Computed values

DFT (PBE) gives Cu2S (Pn-3m) (remark: doubtful) a longitudinal speed of sound in a polycrystal of 4.002 km/s, a transverse speed of sound in a polycrystal of 0.743 km/s and an elastic Debye temperature of 92.96 K. As measured, Cu2S (α, orthorhombic) has a Debye temperature of 300 K.
rigid-ion Morse (force field) gives GeSiO4 (C2) (at 3 gigapascals) a volume of 14.9 Å³ per atom.